| formula | symmetry | system | theory | remark | result |
|---|---|---|---|---|---|
| TlFeO(CO3) | P-1 | - | r2SCAN+U | - | net spin moment 0.00 μB per atom |
| monoclinic Mg1 Sc2 Te4 | C2/m | - | r2SCAN+rVV10 | - | ρ 5.16 g/cm^3; cohesive energy per atom 4.22 eV per atom |
| cubic Ag4 F12 Rb3 | Im-3m | (110) face | r²SCAN | - | surface energy 0.42 J/m² |
| rhombohedral Ac3 Bi1 S3 | R3c | (10-10) face | r2SCAN+rVV10 | may be polar | surface energy 0.81 J/m² |
| rhombohedral As1 Nb1 S5 | R3m | - | r2SCAN+rVV10 | - | ρ 3.81 g/cm^3; decomposition energy (negative if stable) 269 meV per atom; cohesive energy per atom 3.95 eV per atom; DOS at E_F 0.64 per eV per atom |
| tetragonal N5 W3 | P4/nmm | - | r²SCAN | - | net spin moment 0.00 μB per atom |
| monoclinic Al2 Mo1 Te4 | P21/m | - | r2SCAN+rVV10 | - | net spin moment 0.00 μB per atom |
| orthorhombic B1 C1 Mo1 Zr1 | Cmcm | - | r²SCAN | - | theoretical bandgap energy 0.00 eV |
| cubic TlVO3 (thallium metavanadate) | Pm-3m | - | r²SCAN | - | E_form -1.80 eV per atom |
| trigonal B1 Te1 | P-3 | - | r2SCAN+rVV10 | - | E_form 0.10 eV per atom |
| tetragonal Co2 O6 Ta1 | P42/mnm | double counting: following, bands: pbesol, kelvin: 600 | PBEsol+DMFT at 600 K, paramagnetic | - | energy gap from paramagnetic DMFT 0.0 eV; m*/m_DFT from DMFT 1.77; γ per formula unit (DMFT) 37.1 mJ/(mol K²); largest dynamically screened local magnetic moment along a single axis in the paramagnetic phase (DMFT) 0.49 μ_B; maximum DMFT instantaneous local moment √⟨m_z²⟩ 1.35 μ_B |
| Ag2PtMoTe6 | P3 | - | r2SCAN+rVV10 | - | atomic volume 25.8 Å³/atom |